Simulation summary

formula  space group  case  method  computed E_g [eV]
PbGeSSe  Pmn2₁  (100) slab, 8.1 Å slab  GGA-PBEsol  0.8
Al4As3P  P-43m  -  DFT-LDA  1.2